| formula | system | functional | remark | result |
|---|---|---|---|---|
| α-cristobalite SiO₂(101) surface with 4.9 single silanol groups/nm² | reaction O-AlMe2* + OH → O-AlMe(OH)* + Me (ligand's substitution by a radical; following O-H* + AlMe3 → O-AlMe2* + CH4; the grafted Al is bonded to one O and one OH of the surface), in-plane supercell area of 1.63 nm² | HSE06-D3(BJ)//r²SCAN+rVV10 with a CCSD(T) cluster correction | not checked against measurements; an electron probably moves on adsorption; the surface has already gained unpaired spins | activation energy from the adsorbed state 0.07 eV |
| the gas-phase ion-pair formation e⁻ + Mo(NtBu)2(NH2) → Mo(NtBu)2⁺ + NH2⁻ + e⁻ | - | r²SCAN-D4//ωB97X-D3(BJ) | not checked against measurements | thermodynamic threshold energy at 0 K 9.54 eV |
| melt-quenched amorphous InGaZnO₄ (quench rate 3 K/ps) | Ga atom (bonded to 6 O; to 5 O without the defect; 2.41 Å from the defect) at interstitial H (charge -1; as a hydroxyl; nearest metals Ga at 2.4 Å, Ga at 2.5 Å, Zn at 2.5 Å, Ga at 2.6 Å and In at 2.7 Å) | r2SCAN meta-GGA | such values missed their lab check; a learned potential made the glass; metals trap two of the electrons, and in HSE06 such forms are almost never as stable as charge +1; includes a lasting rearrangement of the glass | C_Q (e²qQ/h) of ⁷¹Ga 17.1 MHz; quadrupolar asymmetry 0.80 |
| amorphous In2O3 | In atom (bonded to 5 O at 2.02 to 2.49 Å), defect-free, quenched sample 1 | r2SCAN meta-GGA | such values missed their lab check, which had only other elements; a learned potential made the glass | indium-115 quadrupolar coupling C_Q -231 MHz; quadrupolar asymmetry 0.67 |